Sn4SeTe3 (P2/c), As substituting for Se, 1 in 4 by MACE-MPA-0 (machine-learned potential) -> substitution energy 0.84 eV